Calculated properties

compound  system  method  remark  result
amorphous In-Ga-Zn-O (In:Ga:Zn = 5:1:3)  O atom (neighbours In at 2.10 Å (which has 5 O), In at 2.11 Å (6 O), In at 2.15 Å (6 O)), defect-free, melt-quenched sample 1, broadened by 1 eV, energy scale aligned to the experimental peak of ZnO  r²SCAN with half a core hole  such values missed their lab check; a learned potential made the glass  onset energy of the oxygen K-edge NEXAFS spectrum at the 0.25 Mb level 531.03 eV; E$_{centroid}$ (O K-edge XAS, 528–548 eV) 538.27 eV; 1st peak energy in O K-XANES (of 5 peaks) 532.8 eV; O K-edge absorption peak energy (2nd of 5 peaks) 534.4 eV; photon energy at the 3rd of 5 O K-edge absorption maxima 537.3 eV; O K-edge NEXAFS peak position (4th of 5) 544.2 eV
low-density a-InGaZnO$_4$ (ρ = 4.75 g/cm³)  O atom (neighbours Ga at 1.84 Å (which has 4 O), In at 2.08 Å (5 O), In at 2.13 Å (5 O)), defect-free, melt-quenched sample 4, broadened by 1 eV, energy scale aligned to the experimental peak of ZnO  LAK with a full core hole on r²SCAN geometries  such values missed their lab check; a learned potential made the glass  onset energy of the oxygen K-edge NEXAFS spectrum at the 0.25 Mb level 531.29 eV; E$_{centroid}$ (O K-edge XAS, 528–548 eV) 538.57 eV; 1st peak energy in O K-XANES (of 3 peaks) 533.8 eV; O K-edge absorption peak energy (2nd of 3 peaks) 537.2 eV; photon energy at the 3rd of 3 O K-edge absorption maxima 545.9 eV
amorphous In-Ga-Zn-O (In:Ga:Zn = 10:1:1)  O atom (neighbours Ga at 1.89 Å (which has 5 O), In at 2.16 Å (6 O), In at 2.26 Å (6 O), In at 2.33 Å (6 O)), defect-free, melt-quenched sample 3, broadened by 1 eV, energy scale aligned to the experimental peak of ZnO  LAK with a full core hole on r²SCAN geometries  such values missed their lab check; a learned potential made the glass  onset energy of the oxygen K-edge NEXAFS spectrum at the 0.25 Mb level 531.78 eV; E$_{centroid}$ (O K-edge XAS, 528–548 eV) 538.63 eV; 1st peak energy in O K-XANES (of 4 peaks) 534.7 eV; O K-edge absorption peak energy (2nd of 4 peaks) 537.9 eV; photon energy at the 3rd of 4 O K-edge absorption maxima 541.1 eV; O K-edge NEXAFS peak position (4th of 4) 545.4 eV
amorphous In-Ga-Zn-O (In:Ga:Zn = 1:1:4)  O atom (of a hydroxyl; neighbours Zn at 2.00 Å (which has 4 O), Zn at 2.03 Å (4 O), Zn at 2.08 Å (6 O); H at 1.002 Å; 1.0 Å from the defect) at interstitial H (charge +1; as a hydroxyl; nearest metals Zn at 2.4 Å, Zn at 2.4 Å, Zn at 2.5 Å, Zn at 2.7 Å and Zn at 2.8 Å), 1 eV broadening applied, energy calibrant: measured ZnO peak  r²SCAN with a full core hole  such values missed their lab check; a learned potential made the glass  onset energy of the oxygen K-edge NEXAFS spectrum at the 0.25 Mb level 533.55 eV; E$_{centroid}$ (O K-edge XAS, 528–548 eV) 539.68 eV; 1st peak energy in O K-XANES (of 2 peaks) 539.2 eV; O K-edge absorption peak energy (2nd of 2 peaks) 545.9 eV
amorphous In-Ga-Zn-O (In:Ga:Zn = 1:1:2)  O atom (neighbours Ga at 1.87 Å (which has 4 O), Zn at 1.96 Å (4 O), Zn at 1.99 Å (4 O), Zn at 2.12 Å (4 O); 3.94 Å from the defect) at an O vacancy (charge +2; the missing O was bonded to 2 In and 2 Zn; nearest metals In at 2.0 Å, Zn at 2.4 Å, In at 2.5 Å, Zn at 3.2 Å and Zn at 3.3 Å), 1 eV broadening applied, energy calibrant: measured ZnO peak  r²SCAN with a full core hole  such values missed their lab check; a learned potential made the glass; includes a lasting rearrangement of the glass  onset energy of the oxygen K-edge NEXAFS spectrum at the 0.25 Mb level 532.63 eV; E$_{centroid}$ (O K-edge XAS, 528–548 eV) 538.38 eV; 1st peak energy in O K-XANES (of 3 peaks) 535.1 eV; O K-edge absorption peak energy (2nd of 3 peaks) 537.1 eV; photon energy at the 3rd of 3 O K-edge absorption maxima 544.1 eV
amorphous In-Ga-Zn-O (In:Ga:Zn = 5:1:6)  O atom (of a hydroxyl; neighbours Zn at 2.12 Å (which has 4 O), Zn at 2.18 Å (4 O), In at 2.22 Å (5 O); H at 0.972 Å; 0.97 Å from the defect) at interstitial H (charge +1; as a hydroxyl; nearest metals Zn at 2.5 Å, Zn at 2.6 Å, In at 2.7 Å, In at 3.0 Å and Zn at 3.3 Å), 1 eV broadening applied, energy calibrant: measured ZnO peak  LAK with a full core hole on r²SCAN geometries  such values missed their lab check; a learned potential made the glass  onset energy of the oxygen K-edge NEXAFS spectrum at the 0.25 Mb level 533.28 eV; E$_{centroid}$ (O K-edge XAS, 528–548 eV) 539.09 eV; 1st peak energy in O K-XANES (of 2 peaks) 535.1 eV; O K-edge absorption peak energy (2nd of 2 peaks) 539.5 eV
amorphous In-Ga-Zn oxide (In:Ga:Zn = 4:2:3)  O atom (neighbours In at 2.07 Å (which has 5 O), In at 2.12 Å (6 O), In at 2.14 Å (6 O)), defect-free, quenched sample 3, 1 eV broadening, energy scale calibrated to ZnO's measured peak  LAK with a full core hole on r²SCAN geometries  such values missed their lab check; a learned potential made the glass  onset energy of the oxygen K-edge NEXAFS spectrum at the 0.25 Mb level 531.16 eV; E$_{centroid}$ (O K-edge XAS, 528–548 eV) 538.21 eV; 1st peak energy in O K-XANES (of 4 peaks) 532.8 eV; O K-edge absorption peak energy (2nd of 4 peaks) 538.6 eV; photon energy at the 3rd of 4 O K-edge absorption maxima 541.1 eV; O K-edge NEXAFS peak position (4th of 4) 544.0 eV
amorphous In-Ga-Zn-O (In:Ga:Zn = 2:1:2)  O atom (neighbours In at 2.02 Å (which has 4 O), In at 2.08 Å (6 O), Zn at 2.14 Å (5 O)), defect-free, melt-quenched sample 2, broadened by 1 eV, energy scale aligned to the experimental peak of ZnO  r²SCAN with a full core hole  such values missed their lab check; a learned potential made the glass  onset energy of the oxygen K-edge NEXAFS spectrum at the 0.25 Mb level 530.39 eV; E$_{centroid}$ (O K-edge XAS, 528–548 eV) 538.30 eV; 1st peak energy in O K-XANES (of 4 peaks) 532.9 eV; O K-edge absorption peak energy (2nd of 4 peaks) 534.7 eV; photon energy at the 3rd of 4 O K-edge absorption maxima 536.3 eV; O K-edge NEXAFS peak position (4th of 4) 538.9 eV
amorphous In-Ga-Zn-O (In:Ga:Zn = 1:3:6)  O atom (neighbours Ga at 1.85 Å (which has 4 O), Zn at 1.93 Å (4 O), Zn at 1.99 Å (4 O), Zn at 2.13 Å (4 O)), defect-free, melt-quenched sample 4, broadened by 1 eV, energy scale aligned to the experimental peak of ZnO  r²SCAN with a full core hole  such values missed their lab check; a learned potential made the glass  onset energy of the oxygen K-edge NEXAFS spectrum at the 0.25 Mb level 532.86 eV; E$_{centroid}$ (O K-edge XAS, 528–548 eV) 538.56 eV; 1st peak energy in O K-XANES (of 2 peaks) 535.3 eV; O K-edge absorption peak energy (2nd of 2 peaks) 537.3 eV
amorphous indium zinc oxide with an atomic In:Zn ratio of 1:3  O atom (neighbours Zn at 1.98 Å (which has 4 O), Zn at 1.99 Å (4 O), Zn at 2.06 Å (3 O), In at 2.10 Å (5 O); 2.74 Å from the defect) at an O vacancy (charge 0; the missing O was bonded to 2 In and 2 Zn; nearest metals Zn at 1.6 Å, Zn at 1.8 Å, In at 1.9 Å, In at 2.8 Å and Zn at 2.9 Å), 1 eV broadening applied, energy calibrant: measured ZnO peak  r²SCAN with half a core hole  such values missed their lab check; a learned potential made the glass  onset energy of the oxygen K-edge NEXAFS spectrum at the 0.25 Mb level 531.35 eV; E$_{centroid}$ (O K-edge XAS, 528–548 eV) 538.72 eV; 1st peak energy in O K-XANES (of 3 peaks) 533.4 eV; O K-edge absorption peak energy (2nd of 3 peaks) 535.6 eV; photon energy at the 3rd of 3 O K-edge absorption maxima 538.9 eV
amorphous In-Ga-Zn-O (In:Ga:Zn = 2:2:1)  random O atom, defect-free  r²SCAN with a full core hole  such values missed their lab check; a learned potential made the glass  O K-edge absorption onset averaged over the 4 sites bonded to 1 In and 2 Ga (0.25 Mb threshold, 1 eV broadening, calibrated to the measured ZnO peak) 532.38 eV; O K-edge XAS onset energy averaged over the 6 sites coordinated by 1 In, 1 Ga and 1 Zn (at a cross section of 0.25 Mb, broadened by 1 eV, aligned to the experimental ZnO peak) 531.72 eV; O K-edge NEXAFS centroid position (528 to 548 eV, broadened by 1 eV, energy axis calibrated on the experimental ZnO peak, mean of 32 absorbing sites) 538.44 eV; centre of gravity of the oxygen K-edge X-ray absorption from 528 to 548 eV, with 1 eV broadening and the energy scale set by the measured ZnO peak, smallest of 32 site values 537.93 eV; max E$_{centroid}$ across 32 sites for O K-edge XAS (528–548 eV, 1 eV broadening, calibrated on the measured ZnO peak) 538.83 eV; 1σ of the O K-edge XANES centroid (N = 32 sites) 0.24 eV
amorphous indium gallium oxide with an atomic In:Ga ratio of 3:1  O atom (neighbours Ga at 1.92 Å (which has 5 O), In at 2.08 Å (5 O), In at 2.11 Å (5 O)), defect-free, melt-quenched sample 1, broadened by 1 eV, energy scale aligned to the experimental peak of ZnO  r²SCAN with half a core hole  such values missed their lab check; a learned potential made the glass  onset energy of the oxygen K-edge NEXAFS spectrum at the 0.25 Mb level 531.50 eV; E$_{centroid}$ (O K-edge XAS, 528–548 eV) 538.53 eV; 1st peak energy in O K-XANES (of 4 peaks) 533.0 eV; O K-edge absorption peak energy (2nd of 4 peaks) 534.6 eV; photon energy at the 3rd of 4 O K-edge absorption maxima 538.4 eV; O K-edge NEXAFS peak position (4th of 4) 540.3 eV
amorphous In-Ga-Zn-O (In:Ga:Zn = 3:1:1)  O atom (of a hydroxyl; neighbours In at 2.24 Å (which has 5 O), In at 2.33 Å (6 O), In at 2.37 Å (6 O), Zn at 2.49 Å (5 O); H at 0.972 Å; 0.97 Å from the defect) at interstitial H (charge +1; as a hydroxyl; nearest metals Zn at 2.5 Å, In at 2.7 Å, Zn at 2.7 Å, In at 2.8 Å and Zn at 2.8 Å), 1 eV broadening applied, energy calibrant: measured ZnO peak  LAK with a full core hole on r²SCAN geometries  such values missed their lab check; a learned potential made the glass  onset energy of the oxygen K-edge NEXAFS spectrum at the 0.25 Mb level 533.44 eV; E$_{centroid}$ (O K-edge XAS, 528–548 eV) 539.08 eV; 1st peak energy in O K-XANES (of 2 peaks) 535.3 eV; O K-edge absorption peak energy (2nd of 2 peaks) 538.8 eV